First-principles data

RhF6 on NH/Rh(111) at a precoverage of 6.0 NH/nm², 1.01 nm² surface supercell / rev-vdW-DF2 (remark: the layer rearranges into a higher form than its reference, and a lower one may exist) / minimum adsorbate–surface F–Rh distance: 2.11 Å / length of the longest Rh-F bond within the adsorbed species: 2.01 Å
dissociation of adsorbed SiBr2I2 into adsorbed SiBrI2 and Br on Mo/Si-terminated tetragonal MoSi2(110) / r2SCAN+rVV10//rev-vdW-DF2 (remark: not checked against measurements) / reaction energy relative to isolated adsorbed species, without coadsorbate interactions: -0.82 eV
gold in Fm-3m, freestanding (111) thin film (t = 0.71 nm), 3 atomic layers thick, top surface covered by an ordered hydrogen overlayer at 6.8 atoms nm⁻², T = 300 K, current ∥ [10-1] / PBEsol on rescaled r2SCAN geometries (remark: not checked against measurements) / conductance per unit width in the ballistic limit: 6.57 G₀/nm / ballistic conductance normalised to cross-sectional area: 0.720 ×10¹⁵ S/m² / ballistic conductance per unit area relative to bulk: 0.784 / bulk-normalized conductivity (CRTA, same τ as bulk): 0.586 / ballistic conductance normalised by that of the bare film for the same transport direction: 0.722
interstitial H near the interface of SiO2 on relaxed Si0.5Ge0.5(001), 8.6 Å into the Si0.5Ge0.5 from interface 1, bonded to 2 Si at charge +1, bonded to 1 Si at charge -1, Fermi level at the VBM of Si0.5Ge0.5, against H2 molecules / HISS (remark: one site in one model; not checked against measurements) / ΔEf, charge state +1: 0.97 eV / ΔEf, charge state 0: 1.83 eV / ΔEf, charge state -1: 2.18 eV
tetragonal rutile tin dioxide, tantalum at the tin position paired with zinc at the tin position (Ta_Sn–Zn_Sn), lowest-energy structure taken separately for each charge / DD-r2SCAN (remark: the supercell may bias an open shell's anisotropy; not checked against measurements) / lowest principal value of the force dipole tensor at defect charge q = 0 (positive when it dilates the crystal): -5.5 eV / middle principal value of the elastic dipole tensor Pij at q = 0 (positive = expands the crystal): -2.6 eV / highest principal component of the elastic dipole tensor, P_max (charge state 0, positive for expansion of the host): 8.1 eV
amorphous Al2O3 with 7.2 OH per nm², surface O atom (bonded to 2 Al; accepting an H bond from N; 1.0 Å below the adsorbate-free surface's top heavy atom) beside reacted Ta(NtBu)(NEt2)3 (turned into C16H41N4Ta (with H2 from the slab, on O)), coverage 0.45 per nm² / r2SCAN+rVV10 (remark: one small patch, and a learned potential made the glass; the surface is metastable, as it has a lower form; other products may be lower) / d_O-Al: 1.76 Å / d(H···A) of the H-bond accepted from N: 1.62 Å
hexagonal germania, aluminum at the germanium position paired with phosphorus at the germanium position (Al_Ge–P_Ge), charge 0, C1 symmetry, local vibrational mode: the 5th highest of 12, in a phonon gap / DFT (r2SCAN) (remark: its lab check passed, but had no case like this) / harmonic wavenumber: 675 cm⁻¹
surface reaction CH3OH_ads → CH2OH_ads + H_ads on Mo(321) with 6.3 × 10¹⁴ cm⁻² of preadsorbed Br, 1.11 nm² surface supercell / harmonic transition-state theory on optB88-vdW//rev-vdW-DF2 (remark: the same calculation in rev-vdW-DF2 missed its lab check on clean surfaces' barriers; the layer rearranges into a higher form than its reference, and a lower one may exist; any barrier to entering the layer is left out) / log10 of the reactive sticking probability at 300 °C, assuming no blocking by the layer: -6.4
IGZO in P2/m, tin at the gallium position paired with the zinc vacancy (Sn_Ga–V_Zn), ordered cations, spin moment of 1 μB in the +2 charge state and 0 μB in the +1 charge state / HISS (remark: one charge is never the lowest (negative U); such values missed their lab check) / E(q = +2, Req of q = +1) − E(q = +2, Req of q = +2): 1.57 eV / SHR in charge state +2, from the geometry of charge state +1: 43 / effective phonon frequency ħΩ for charge state +2 in the +2/+1 configuration coordinate diagram: 34 meV / E(q = +1, Req of q = +2) − E(q = +1, Req of q = +1): 1.72 eV / SHR in charge state +1, from the geometry of charge state +2: 44 / effective phonon frequency ħΩ for charge state +1 in the +2/+1 configuration coordinate diagram: 37 meV
polar o-HfO2 with 6.25% of the cations replaced by La and 1.56% of the O sites left vacant as compensation, in-plane lattice fixed to the polar phase's (111) plane at +2% biaxial strain, most stable orientation of this phase, one Hf30La2O63 special quasirandom structure / DFT-LDA (remark: not checked against measurements) / energy relative to the polar orthorhombic Pca2_1 film: 0.0 meV per formula unit
Al3Lu in Pm-3m, added Lu atom, occupying an Al site after displacing its Al atom / RPBE + defect scattering theory (remark: not checked against measurements; less reliable, as a host atom has left its site; another form may be the real one) / specific residual resistivity (dilute limit): 27.7 μΩ cm per at.%
breaking of the Si-O bond in a cluster model of SiGe, Si(GeH3)3-OH, on reaction with HF2⁻ in the aqueous phase, 3 additional explicit water molecules, 1 M etchant, associative mechanism / ωB97M-V/SMD//B3LYP-D4 (remark: this method missed its lab check) / Δ‡G at 25 °C (greatest increase from the reactants or any preceding local minimum): 49.4 kJ/mol / log10 of the reaction rate per bond in 1/s from the Eyring equation at 25 °C with 1 M etchant: 4.1 / log10 of the dilute-limit bimolecular TST rate constant per bond in M⁻¹ s⁻¹ at 25 °C: 4.1
monoclinic gallium(III) oxide, tellurium at the oxygen position (Te_O), charge +2, on the O site with 3 Ga at 1.84 to 1.94 Å, atom: O with 2 Ga at 1.93 to 2.08 Å and 1 Te at 2.04 Å, 2.0 Å from the defect / PBEsol ΔSCF on r2SCAN geometries (remark: such values missed their lab check) / O 1s binding energy shift with respect to the corresponding site in the pristine bulk: 1.45 eV / O 1s BE shift referenced to the mean over O sites in the pristine host: 1.23 eV
α-cristobalite SiO2(101) surface with 2.4 trimethylsiloxy groups/nm² and 2.4 OH/nm², etch step (*O)Si(CH3)3 + HF(g) + HF(g) → (*O)SiF(CH3)2 + CH4(g) + HF(g) (HF replacing CH3, with a second HF as the proton's relay), surface unit cell of 1.63 nm² / transition-state theory on ωB97M-V//r2SCAN+rVV10 with a CCSD(T) cluster correction (remark: r2SCAN+rVV10 missed its lab check on barriers; a higher saddle may lie on the way) / common logarithm of the elementary-step rate constant in s⁻¹ at 25 °C, referenced to the adsorbed state: -23.9 / common logarithm of the elementary-step rate constant in s⁻¹ at 250 °C, referenced to the adsorbed state: -8.2 / common logarithm of the elementary-step rate constant in s⁻¹ at 600 °C, referenced to the adsorbed state: 0.1
bixbyite indium(III) oxide in Ia-3, hafnium at the indium position paired with interstitial oxygen (Hf_In–O_i), charge -1, C1 symmetry, local vibrational mode: the 3rd highest of 5, mostly of atoms other than the defect's O / RPBE at r2SCAN's lattice (remark: its lab check passed, but had no case like this; may lie within the host's longitudinal optical band) / harmonic mode frequency ω (80-site supercell, Brillouin zone sampled at one point): 675 cm⁻¹
T-phase (P42/nmc) Hf0.5Zr0.5O2 (001) film with 6 layers of metal ions and vacuum on both sides, indices in the a, b, c = 3.6, 3.6, 5.2 Å setting, Hf/Zr alternating plane by plane, after adsorption of 1 HF per side per 26 Å² cell / r2SCAN+rVV10 (remark: not checked against measurements; the film left that phase as it relaxed, and what it became depends on the search; sensitive to the arrangement of H; the k-mesh can miss a band edge) / ionisation potential referenced to the higher of the two faces' vacuum levels: 7.90 eV / E_vac − E_VBM at the surface with the lower E_vac: 7.76 eV / electron affinity χ on the side with the higher vacuum level: 3.39 eV / electron affinity χ at the face with the lower vacuum level: 3.25 eV
zinc-blende ZnS in F-43m, vacancy of Zn, net spin 0 μB at charge 0 and 1 μB at charge -1 / HISS (remark: one charge is never the lowest (negative U); one vibration describes it poorly; from an extrapolated curve; such values missed their lab check) / SHR in charge state 0, from the geometry of charge state -1: 42
near-interface Zn_Al in an a-Al2O3/a-InGaZn4O7 stack, site in the amorphous Al2O3 film, 0.9 Å off interface 2, CN = 5 (O) / TASK (remark: one site in one model; the glass itself may hold the carrier; not converged with the cell's size; the same calculation in HSE06 missed its lab check) / 0/-1 CTL referenced to the VBM of amorphous InGaZn4O7: 0.23 eV
InMe3 adsorbed on bare monoclinic WO3(001), coverage 0.92 per nm², reacted: split into InC2H6 (on O) and CH3 (on O), 1 In-C bond opened / rev-vdW-DF2//r2SCAN+rVV10 (remark: not checked against measurements; electrons probably enter the slab's conduction band, so it's sensitive to the cell and method; other products may be lower) / reactive adsorption energy relative to the gas-phase molecule (negative = exothermic): -2.12 eV
fivefold site of ScF3(100), reaction Sc* + 3 F* + 2 Hdmae(g) → Sc vacancy + ScF(dmae)2(g) + 2 HF(g) (dmae = 2-dimethylaminoethoxide) at a top Sc atom (originally bonded to 5 F), surface unit cell of 1.62 nm² / r2SCAN+rVV10 (remark: this method missed its lab check on which materials etch; includes a rearrangement of the surface; the vacancy's form may be peculiar to r2SCAN+rVV10) / total reaction energy per atom removed: 4.79 eV
aqueous cleavage of the Si-F bond of Si(SiH3)3-F (a cluster model of silicon after a halogen's etch) by HO2⁻ (keeping its O-O bond), 3 additional explicit water molecules, 1 M etchant, associative mechanism / LC-ωPBE-D3(BJ)/SMD//B3LYP-D4 (remark: this method missed its lab check; another of the molecules may react from a side branch more easily) / Δ‡G at 25 °C (greatest increase from the reactants or any preceding local minimum): 38.5 kJ/mol / log10 of the reaction rate per bond in 1/s from the Eyring equation at 25 °C with 1 M etchant: 6.1
bixbyite yttria, calcium at the yttrium position paired with hydrogen at an interstitial site (Ca_Y–H_i), 0 charge state, on the 6-fold coordinated Y site (Y–O = 2.28 Å) / DFT (r2SCAN) (remark: such values missed their lab check, which had only other elements) / Y 3d XPS binding energy shift from the pristine host (initial-state approximation, one atom 4.2 Å away from the defect center): 0.00 eV
(001)-oriented hydroxylated monoclinic HfO2 with 7.6 bridging OH per nm², recoil ejection of H from the surface, single recoil event of 6.641 eV, outermost H knocked outward at 0° to the surface normal, 1 H-O bond to the substrate, 1.06 nm² supercell at 0 K / r2SCAN molecular dynamics / maximum force opposing ejection of the H atom: 5.32 eV/Å / outward z-displacement of H at max. force: 0.71 Å / ejection angle from the surface normal as the H clears the surface: 56 ° / in-plane kinetic energy of H on leaving the surface: 0.84 eV / kinetic energy of the substrate when H clears the surface: 0.08 eV / maximum atomic displacement in the slab as the H atom clears the surface: 0.18 Å
a-Si3N4 with 4.3 F/nm² and 4.3 NH/nm², N atom (bonded to 2 H and C, and to Si of the surface; donating an H bond to N) of intact adsorbed aniline, 0.86 nm⁻² coverage / PBEsol ΔSCF on r2SCAN+rVV10 geometries (remark: not checked against measurements; one small patch, and a learned potential made the glass; the surface is metastable, as it has a lower form) / ΔEB(N 1s) relative to N bound to 2 H and C in aniline vapor: 0.23 eV
cubic BAs in F-43m, vanadium (V, which isn't a vacancy) on B's site / DFT (r2SCAN) (remark: this charge state isn't settled) / Bader charge on V for defect charge state q = +1: 1.14 e
interstitial N2 in amorphous Ga-Zn-O (Ga:Zn = 1:2), charge 0, as an N2 molecule, with N bonded to Zn at 2.33 Å, and N bonded to no metal / DFT (r2SCAN) (remark: a learned potential made the glass) / N–N bond distance: 1.093 Å / highest harmonic wavenumber of the defect with the host atoms frozen: 2405 cm⁻¹ / average partial charge of that nitrogen from Bader analysis: -0.02 e
diamond cubic silicon in Fd-3m, interstitial silicon (Si_i), total magnetic moment 1 μB for q = +1 and 0 μB for q = 0, metastable configuration at q = +1 / DFT (r2SCAN) (remark: one charge is never the lowest (negative U)) / total mass-weighted distortion ΔQ (+1/0): 8.68 amu^½ Å / largest shift in atomic position between the relaxed +1 and 0 charge states: 1.29 Å
amorphous In-Zn oxide (In:Zn = 1:2), In atom (bonded to 6 O at 2.16 to 2.27 Å), defect-free, quenched sample 3 / r2SCAN with semicore states (remark: such values missed their lab check, which had only other elements; a learned potential made the glass) / ¹¹⁵In quadrupolar coupling constant C_Q: 120 MHz
gas-phase protolysis of Si(CH3)3(N(CH3)2) by HBr to SiBr(CH3)3 + HN(CH3)2 / transition-state theory with Eckart tunneling on ωB97M-V//ωB97X-D3(BJ) (remark: this method missed its lab check on rates; overstated, as the saddle lies below the reactants) / log10 per-collision reaction probability (HPL, 100 °C): -6.3 / log10 per-collision reaction probability (HPL, 200 °C): -6.1 / log10 per-collision reaction probability (HPL, 300 °C): -5.9 / log10 per-collision reaction probability (HPL, 400 °C): -5.8
pristine (110) face of RuAl, ordered monolayer of the carboxylic acid C9H18O2 (R-COOH → RCOO* + ½ H2, R = octyl), molecular coverage 3.99 nm⁻², 1 per periodic cell / r2SCAN+rVV10 on rev-vdW-DF2 geometries (remark: this kind of calculation missed its lab check; r2SCAN+rVV10's magnetism here may be an artefact; such changes were mostly too negative) / work function shift ΔΦ on coating: -1.51 eV
amorphous In-Ga-Zn oxide (In:Ga:Zn = 3:2:1), O atom (bonded to 2 In and 2 Zn; 3.90 Å from the defect) at interstitial H (charge +1; as a hydroxyl; nearest metals Zn at 2.4 Å, Ga at 2.5 Å, Zn at 2.5 Å, In at 2.9 Å and In at 3.1 Å) / DFT (r2SCAN) (remark: not checked against measurements; a learned potential made the glass; without the cell's charged background, about 0.2 eV higher per unit of positive charge; with the core hole its sign may differ) / initial-state O 1s core-level binding energy shift relative to the O average in the defect-free film: -0.36 eV / O 1s BE shift (initial state only, same atom, defective minus pristine): -0.05 eV
reaction Sc(Me-amd)3* → Sc(CH3NC(CH3)NCH2)(Me-amd)2* + H* on Al/Sc-terminated Al3Sc(111) precovered with 15.3 Al per nm², 2.03 nm² cell, Me-amd: N,N'-dimethylacetamidinate / r2SCAN+rVV10//rev-vdW-DF2 (remark: the same calculation in rev-vdW-DF2 missed its lab check on clean surfaces' barriers; the surface itself rearranges; the layer rearranges into a higher form than its reference, and a lower one may exist) / energy barrier for the surface reaction from the adsorbed initial state: 1.77 eV / TS energy vs. gas-phase reactant: -1.21 eV